Calculated properties

At the r²SCAN level, a V_Pd× center (11-fold site) in Pd₆Sb₂P (P31m, trigonal) (27 atoms per supercell) shows a mean outward shift of the defect site's first shell of neighbours of 0.006 Å and a largest shift of a host atom of 0.321 Å.

At the PBEsol level, an As_Al center in A15 V₃Al (dopant: As, 25%) shows a lattice constant a of 4.734 Å, a mean distance from the doped site to its 12 nearest neighbours of 2.607 Å and a change in volume per atom of -1.099 %.

At the r²SCAN level, an In_Si center in nickel monosilicide (Pmmn, orthorhombic) (site fraction 1/16) shows a substitution energy of 1.53 eV.

According to LDA, GeBi2Se4 (R-3m) has a hole mass (harmonic mean over directions) of 0.259 m_e.

According to r2SCAN+D3(BJ), the (100) surface of Mg₃SnSe₄ (I4̄2m, tetragonal) (6.1 Å thick) has a surface energy of 0.80 J/m².

At the TASK level, the (110) surface of Sr₂MgAu (P4/mmm, tetragonal) (8.1 Å thick) shows a work function of 1.79 eV.

According to WC, Ti2Si2MoC5 (R3m) has a density of states within about 0.4 eV of the Fermi level of 0.359 states/eV per atom.

According to TPSS, a Rh_Ru× center in RuRh₂Al₃ (P4/mmm, tetragonal) (24-atom supercell, referenced to the pure elements) (remark: doubtful: it includes the strain energy of another functional's geometry) has a defect formation energy of -0.98 eV.

At the PBEsol level, a neutral Ni vacancy (site 1 of 5) in MoNi14Ge (P4/mmm) (32-atom cell) shows a density of states within about 0.4 eV of the Fermi level of 1.300 states/eV per atom, a spin polarisation near the Fermi level of -29.73 %, a net spin moment of the cell of 7.359 μB and a largest spin moment on one atom of 0.683 μB.

At the LDA level, a Ni_Si center in α-iron disilicide (site fraction 1/16) shows a density of states within about 0.4 eV of the Fermi level of 0.410 states/eV per atom.

At the r2SCAN+D3(BJ)-ATM level, SrMgPd (Pnma) shows an energy of formation of -0.54 eV per atom.

According to BEEF-vdW, a V_Ag× center (site 1 of 2) in LaAg₄Zn₈ (C2/m, monoclinic) (26 atoms per supercell) has a density of states within about 0.4 eV of the Fermi level of 0.483 states/eV per atom.

At the r²SCAN level, an As_Sb× center in LaYAsSb (R3m, rhombohedral) (28 atoms per supercell) shows a mean outward shift of the defect site's first shell of neighbours of -0.091 Å and a largest shift of a host atom of 0.104 Å.

According to PBEsol, the (112̄0) surface of CoAg (P3m1, trigonal) (4.0 Å thick) (remark: doubtful) has a spin polarisation near the Fermi level of -63.77 %.

According to LDA, the (101) surface of Ti2VIr3 (P4/mmm) (11.0 Å film) has a density of states within about 0.2 eV of the Fermi level of 0.747 states/eV per atom.

According to TM, Sc4RhPd2In (R-3m) has a density of states within about 0.4 eV of the Fermi level of 0.649 states/eV per atom.